Calculations on Cd$_5$Sn$_3$Se$_8$ (#166) with DFT-r2SCAN yield a unit cell dimension a of 8.236 Å, a unit-cell parameter c of 20.07 Å, a calculated density of 6.547 g/cm³, an average nearest-neighbour interatomic distance of 2.876 Å, a smallest first-neighbour distance of selenium of 2.844 Å and a longest Se–X distance (X = first-shell neighbor) of 2.972 Å.
With DFT-r2SCAN, we obtain for B$_2$NP (#115) (4 GPa) a mean atomic volume of 8.6 Å³/atom.
With PET-OMat-S (machine-learned potential), we obtain for Cu2TlAlSe4 (I-42m) a K$_0$ of 54 GPa.
Calculations on Lu3HfPd4 (Cm) with DFT-PBEsol yield an electronic DOS in a window of about ±0.2 eV centered on the Fermi energy of 0.561 states/eV per atom.
With DFT-HSE06, we obtain for In$_3$AlAs$_2$Sb$_2$ (#35) a theoretical lowest direct band-gap energy E$_{dir}$ of 0.528 eV.
With DFT-PBEsol, we obtain for TiSiC$_2$ (#160) ((0001) biaxial strain, ε = +2%) (remark: doubtful) an ε(0) of 20.6.
With DFT-HSE06, we obtain for Cu$_2$SnSiO$_6$ (#25) (sheared by +1.5% between the [100] and [010] axes) (remark: not the ground state) a theoretical E$_g$ of 2.75 eV.
Calculations on Ti$_3$TaIn$_2$ (#123) with r²SCAN+SOC yield an electronic DOS in a window of about ±0.2 eV centered on the Fermi energy of 0.635 states/eV per atom.
Calculations on HfFeNiSi2 (I-4m2) (-2.4% uniaxial strain along [001]) with DFT-HSE06 yield a theoretical E$_g$ of 0.00 eV.
Calculations on Sr$_2$Cd$_3$O$_5$ (#71) with HISS (remark: doubtful) yield a theoretical E$_g$ of 1.52 eV.
Calculations on HfRh$_2$Cu (#123) with DFT-HSE06 yield an elastic-constant Debye temperature T$_D$ of 365.9 K.
With vdW-DF-cx, we obtain for Si7C (Amm2) (+1.12% shear strain between [100] and [001]) an electronic DOS in a window of about ±0.2 eV centered on the Fermi energy of 0.098 states/eV per atom, a strain energy of 0.523 meV/atom and a tangential stress of 0.832 GPa.
Calculations on Ca$_3$Se$_2$Te (#164) (1 GPa) with DD-PBE0 yield a theoretical lowest direct band-gap energy E$_{dir}$ of 3.311 eV.
With MACE-MPA-0+D3(BJ) (machine-learned potential), we obtain for Mg$_2$Zn$_3$S$_4$Se (#119) a mean atomic volume of 21.3 Å³/atom.
Calculations on Ga$_3$AlSb$_4$ (#38) (uniaxial strain ∥ [001]: +2.4%) with SOGGA yield a mean atomic volume of 28.7 Å³/atom.
Calculations on LaZn$_3$In (#107) with DFT-PBEsol yield a lowest optical phonon frequency at Γ (imaginary shown as negative) of 32.26 cm-1.
With DFT-r2SCAN, we obtain for Zn6PbS6Se (R3m) a lowest optical phonon frequency at Γ (imaginary shown as negative) of -26.17 cm-1.
With DFT-r2SCAN, we obtain for YMoSi (#129) a mean atomic volume of 19.5 Å³/atom.
With HSE06+D3, we obtain for TiZr$_3$SSe$_7$ (#156) ((0001) biaxial strain, ε = -0.5%) an ε$_⊥$ (normal to the (0001) plane) of 0.149 %.
With WC, we obtain for LiSrCuF$_6$ (#149) a largest on-site spin moment of 1.114 Bohr magnetons.
With DFT-PBEsol, we obtain for Mg$_4$HgO$_5$ (#87) a Hill-averaged shear modulus G$_H$ of 81.47 GPa, a Hill-averaged Young's modulus of 207.1 GPa, an elastic tensor component C$_{11}$ of 233.7 GPa, an elastic tensor component C$_{12}$ of 96.30 GPa and an elastic tensor component C$_{13}$ of 112.5 GPa.
With DFT-r2SCAN, we obtain for FeIr$_5$ (#65) (uniaxial strain ∥ [100]: -1.2%) a longest Fe–X distance (X = first-shell neighbor) of 2.695 Å and a mean transverse normal strain of 0.398 %.
Calculations on YPb$_2$SbO$_6$ (#12) (sheared by +3% between the [001] and [010] axes) with DFT-PBEsol yield a lowest optical phonon frequency at Γ (imaginary shown as negative) of -34.66 cm-1.
With rVV10, we obtain for NaAlP2Se4S2 (P1) a formation energy per atom of -0.55 eV per atom.